Calculated properties

formula; system; functional; remark; nuclear quadrupole coupling constant C_Q of ¹⁷O [MHz]
amorphous InGaZnO4; "O atom (bonded to 1 In and 2 Ga; 3.63 Å from the defect) at interstitial H (charge +1; as a hydroxyl; nearest metals Ga at 2.5 Å, In at 2.6 Å, In at 2.8 Å, Zn at 2.8 Å and Ga at 2.8 Å)"; HSE06 on r2SCAN geometries; "such values missed their lab check; a learned potential made the glass"; -4.62